Formula, Case, Functional, Remark, Result
atomic N on the Ru(10-11) surface, "1.5 N atoms/nm², most stable site", r2SCAN+rVV10 on rescaled rev-vdW-DF2 geometries, the same calculation in rev-vdW-DF2 missed its lab check on pure metals, binding energy of N to the surface with respect to gaseous NH3 minus 3/2 H2 (negative when exothermic) -0.30 eV
(0001) face of beta-Si3N4 carrying 6.0 NH2 sites and 6.0 NH sites per nm², "band of the less bonded N-H stretch of hydrogen-bonded NH2 bonded to Hf and Si (one mode per cell) at the reacting site before the step N-HfCl3* + N2H4 → N-HfCl2(NHNH2)* + HCl (earlier: HfCl4 binds at N-H and loses Cl as HCl), 1.5 nm² cell", DFT (PBEsol), such values missed their lab check in r2SCAN+rVV10, harmonic wavenumber 3369 1/cm
gaseous Rh(thd)(CO), "name: carbonyl(2,2,6,6-tetramethyl-3,5-heptanedionato)rhodium", binary-encounter-Bethe (BEB) theory on G0W0 levels//ωB97X-D3(BJ), not checked against measurements, peak electron-impact TICS 43.5 Å²; electron energy at the peak of the ionisation cross section 76 eV
alpha-Al2O3, "Ga-Ga pair (Ga_Al–Ga_Al), charge -1, spin 1/2, about C1 symmetry", HSE06 hybrid DFT, this charge is never the stable one, total spin population on the Al atoms 0.04 electrons; total spin population on the Ga atoms 0.44 electrons; total spin population on the O atoms 0.53 electrons
amorphous 2:1:1 indium-gallium-zinc oxide, "H atom (neighbours Ga at 1.55 Å (which has 3 O); nearest O at 2.52 and 2.59 Å) at an O vacancy with one H 2.3 Å away (charge -1; as H on metal; the missing O was bonded to 1 In and 2 Ga; the metals nearest to the vacant site are Ga at 1.7 Å, In at 1.7 Å, Ga at 2.2 Å, Zn at 3.2 Å and In at 3.2 Å)", HSE06 on r2SCAN geometries, "such values missed their lab check, which had only other elements; a learned potential made the glass; it may ionize in a larger cell; metals trap two of the electrons, and in HSE06 such forms are almost never as stable as charge +1", quadrupolar coupling C_Q(²H) 0.082 MHz; quadrupolar asymmetry parameter ηQ 0.06
cubic AlSb, "substitutional N on the Sb site (N_Sb), charge -1, 1 unpaired electron, no free-carrier scattering, 1e20 defects/cm³", PBEsol (partly with r2SCAN force constants) + T-matrix and Boltzmann transport, the same calculation in r2SCAN missed its lab check on dopants that give free carriers; the defect's scattering is probably a little low; leaves out scattering by the defect's spin or reorientation, average inverse relaxation time for phonon-defect scattering at 0.5 THz (force-constant change ΔK only) 0.18 ns⁻¹; average inverse relaxation time for phonon-defect scattering at 1 THz (force-constant change ΔK only) 4.1 ns⁻¹; average inverse relaxation time for phonon-defect scattering at 1.5 THz (force-constant change ΔK only) 23 ns⁻¹; average inverse relaxation time for phonon-defect scattering at 2 THz (force-constant change ΔK only) 90 ns⁻¹; average inverse relaxation time for phonon-defect scattering at 3 THz (force-constant change ΔK only) 73 ns⁻¹
bare AlN(10-10), "band of the symmetric N-C stretch of CH3 bonded to N (the higher in wavenumber of 2 such; 3 modes per cell) at the reacting site after the step Hf(NMe2)4 → Hf(NMe2)3* + NMe2*, 0.9 nm² cell", r2SCAN+rVV10, the product may have lower forms, "lowest harmonic normal-mode frequency within the band 935 1/cm; maximum harmonic wavenumber among the band's modes 958 1/cm; vibrational wavenumber (harmonic, probing field normal to the surface) 956 1/cm; harmonic vibrational wavenumber for polarisation in the surface plane 947 1/cm"
addition reaction CrO2Cl2 + N2H4 → CrO(NH2NH)(OH)Cl2 in the gas phase, -, PW6B95-D3(BJ) on a saddle from the learned potential OrbMol-v2, not checked against measurements; DFT didn't confirm this saddle, singlet TS electronic energy with respect to the isolated reactants 37.6 kJ/mol